We ran DFT (r2SCAN) on ordered Ge0.5Si0.5O2 (P-42_1m, no. 113) and found that its calculated smallest direct gap is 4.067 eV. We ran DFT (r2SCAN) on Li2MnTa3O8 (R3m) (remark: doubtful: it includes the strain energy of another functional's geometry) and found that its formation energy is -2.56 eV per atom. We ran DFT (r2SCAN) on the (11-20) facet of CoNi (P-6m2, no. 187) (4.9 Å film) and found that its density of states within about 0.2 eV of the Fermi level is 0.990 states/eV per atom, its spin polarisation near the Fermi level is -77.26 % and its largest spin moment on one atom is 2.093 μB. We ran DFT (r2SCAN) on a neutral O interstitial in thortveitite-type Mg2As2O7 (C2/m) (33-atom cell) (remark: doubtful) and found that its largest spin moment on one atom is 1.130 μB. We ran HSE06@PBE on the (100) facet of laurionite-type HPbOBr (3.6 Å film) and found that its calculated band gap is 3.59 eV. We ran DFT (PBEsol) on a neutral Ti vacancy in TiCrC2 (R-3m) (28-atom cell) and found that its density of states within about 0.4 eV of the Fermi level is 0.490 states/eV per atom. When AgInNI (C2, no. 5) is calculated with DFT (r2SCAN), the calculated band gap is 0.00 eV. When CsRbAg4I6 (Amm2) is calculated with DFT (PBEsol), the density is 5.157 g/cm³, the mean distance to the nearest neighbour is 2.971 Å, the lattice constant a is 5.799 Å, the lattice constant b is 11.20 Å, the lattice constant c is 14.00 Å and the mean distance from Cs to its 8 nearest neighbours is 3.902 Å.